Calculated properties

Compound  Space group  Method  Result
FeSO$_{4}$·2H$_{2}$O  Pccn, No. 56  r2SCAN+U  total magnetic moment per atom 0.00 μB/atom
RbCuCoCl$_{4}$  P2$_{1}$/m, No. 11  r2SCAN+U+rVV10  atomic volume 24.7 Å3/atom
CeU$_{4}$O$_{10}$  R-3m, No. 166  r2SCAN+U  calculated E$_{CBM}$ − E$_{VBM}$ in the gapped spin channel 4.17 eV
BaCu$_{2}$(PO$_{4}$)$_{2}$  P-1, No. 2  r2SCAN+U  2p orbital population per O atom (occupied states) 5.1; occupied O 2p band center relative to the valence band maximum -2.92 eV
Sc2Co3Ga  P63/mmc  DFT-r2SCAN  net magnetization 0.50 T; DOS spin polarization at E$_{F}$ -61 %
K$_{3}$AgU$_{2}$S$_{6}$  C2/m, No. 12  r2SCAN+rVV10  g(E$_{F}$) 0.15 per eV per atom
Ca$_{2}$Ag$_{3}$Cl$_{8}$  C2/m, No. 12  r2SCAN+rVV10  electron density-of-states effective mass 11 m_0; N$_{c}$ at 300 K 8.6e+20 cm^-3; energy separation to the next conduction band of the same spin 3.62 eV; hole effective mass m$_{h}$* 11 m_0; hole density-of-states effective mass 15 m_0; 300 K effective density of valence-band states N$_{V}$ 1.4e+21 cm^-3
Mg$_{5}$VO$_{6}$  C2/m, No. 12  r2SCAN+U  avg. Bader vol. (Mg) 4.5 Å³; avg. Bader vol. (V) 9.5 Å³; avg. Bader vol. (O) 13.6 Å³
Sc$_{2}$Ni$_{3}$Si  R-3m, No. 166  DFT-r2SCAN  shear modulus 86.5 GPa; Young's modulus of elasticity 219 GPa; Poisson ratio 0.27; density 5.97 g/cm³; bulk modulus 157 GPa; universal elastic anisotropy index 0.24
SrNb$_{2}$Ir$_{2}$  I4/mmm, No. 139  DFT-r2SCAN  atomic volume 21.3 Å3/atom
Zn$_{2}$Sn$_{3}$O$_{8}$  C2/m, No. 12  DFT-r2SCAN  electron density-of-states effective mass 0.26 m_0; N$_{c}$ at 300 K 3.3e+18 cm^-3; energy separation between the two lowest conduction bands 4.29 eV; hole effective mass m$_{h}$* 2.3 m_0; hole density-of-states effective mass 5.2 m_0; 300 K effective density of valence-band states N$_{V}$ 3e+20 cm^-3
ThPtAl  P-62m, No. 189  DFT-r2SCAN  atomic volume 21.4 Å3/atom